AlTe (R-3m) by r2SCAN+SOC => r2SCAN Eg w/ SOC 1.20 eV
Au4CuRb7O2 (Immm) by r2SCAN meta-GGA => Rb 4p PDOS per atom integrated over occupied states 6.0, rubidium 4p band centre (filled states only, valence band top at zero) -11.91 eV, Cu 3d PDOS per atom integrated over occupied states 9.5, copper 3d band centre (filled states only, valence band top at zero) -1.74 eV, Au 5d PDOS per atom integrated over occupied states 9.9, gold 5d band centre (filled states only, valence band top at zero) -3.38 eV
C9H12ClCuN5O6 (P-1) by r2SCAN+rVV10 => V/N 9.9 Å^3/atom
Ca2CmSbO6 (Pc) by HSE06 hybrid DFT => calculated energy band gap 5.13 eV
BiRbF6 (P4_2/mcm) by r2SCAN+SOC => valence-band spin splitting 0.00 meV, spin-splitting parameter α of the valence band 0.00 eV Å, CB spin splitting 0.00 meV, SOC-induced spin-splitting parameter α (conduction band) 0.00 eV Å
Mg2InAlF8 (C2/m) by r2SCAN meta-GGA => rate of change of the band gap with pressure -50.1 meV/GPa, calculated hydrostatic deformation potential of the gap (dE_g/dlnV) 1.53 eV, calculated rate of change of the minimum vertical gap with the natural logarithm of volume 1.61 eV, modulus of hydrostatic compression 30.5 GPa
Co2AgLiF8 (Cmmm) by r2SCAN+U => V/N 12.1 Å^3/atom
PtPd3Ge4 (Pm) by r2SCAN meta-GGA => resistivity × MFP, worst axis 21.1 ×10⁻¹⁶ Ω m²
BaSr(SeO4)2 (R-3) by HSE06 hybrid DFT => calculated energy band gap 6.06 eV
K3NaU2S6 (C2/m) by HSE06 hybrid DFT => calculated lowest direct bandgap 2.42 eV
HgCuSCl (Pbam) by r2SCAN+rVV10 => energy offset between the first and second valence bands 0.00 eV
C9H11N3O2S (Cc) by r2SCAN+rVV10 => V/N 9.1 Å^3/atom
SnMgRb2Se4 (I-42m) by r2SCAN+rVV10 => energy offset between the first and second valence bands 0.00 eV
Al7Cu2La2Ca (R-3m) by r2SCAN meta-GGA => unscreened free-electron (Drude) plasma energy 4.15 eV, unscreened plasma energy (minimum over polarisation directions) 3.71 eV, energy of the lowest plasmon mode 13.31 eV, Q_LSP (−ε′/ε″) at 633 nm 0.19, solar-weighted absorptance of an optically thick sample 36 %, daylight transmittance of a 10 nm film 16 %
ZnAg6Sb (P-1) by r2SCAN meta-GGA => σ_abs/V for a small spherical nanoparticle in water at λ = 400–700 nm 16 μm²/μm³, σ_abs/V for a small spherical nanoparticle in water at λ = 700–1350 nm 4.0 μm²/μm³
FeLaAs2 (Pmma) by r2SCAN meta-GGA => mean La Bader volume 21.7 Å³, mean Fe Bader volume 13.3 Å³, mean As Bader volume 24.8 Å³
Ta2Ba4O9 (C2/c) by r2SCAN meta-GGA => electron DOS mass mde 1.2 m_e, effective density of states in the conduction band at 300 K 3.4e+19 cm⁻³, gap to the next-higher conduction band 0.12 eV, valence-band hole effective mass 3.5 m_e, density of states effective mass of holes 5.5 m_e, valence-band effective DOS at 300 K 3.3e+20 cm⁻³
BiSnGaSr2 (Pmmn) by r2SCAN+rVV10 => orbital-resolved DOS at EF for Sr 4d (eV⁻¹ per Sr atom) 0.15, orbital-resolved DOS at EF for Ga 4s (eV⁻¹ per Ga atom) 0.006, orbital-resolved DOS at EF for Ga 4p (eV⁻¹ per Ga atom) 0.29, orbital-resolved DOS at EF for Sn 5s (eV⁻¹ per Sn atom) 0.009, orbital-resolved DOS at EF for Sn 5p (eV⁻¹ per Sn atom) 0.098, orbital-resolved DOS at EF for Bi 6s (eV⁻¹ per Bi atom) 0.001
TiAg2SrF8 (P2/m) by r2SCAN meta-GGA => elastic stiffness constant C44 13.5 GPa, elastic stiffness constant C55 14.2 GPa, elastic stiffness constant C66 18.3 GPa, elastic stiffness constant C15 -8.2 GPa, elastic stiffness constant C25 -3.9 GPa, elastic stiffness constant C35 -11.6 GPa
GaMnBiO5 (Pbam) by r2SCAN+U => compression modulus 175 GPa
CoLaN (P4_2/mmc) by r2SCAN meta-GGA => N 2p PDOS per atom integrated over occupied states 4.1, barycentre of the filled part of the N 2p band referenced to the Fermi energy -4.32 eV
Nb10Ge6S (P-31m) by r2SCAN meta-GGA => heat of formation -0.62 eV atom⁻¹
Fr2KAuF6 (Fm-3m) by HSE06 hybrid DFT => calculated energy band gap 3.08 eV
La2SrTe3 (Immm) by r2SCAN+rVV10 => wavelength of the reflectance dip 540 nm, R at the reflectance dip 9 %